Within r2SCAN+rVV10, HoCrO4Cl in C2/m (remark: 4f moments left out) is found to have a magnetization M of 0.00 μB/atom.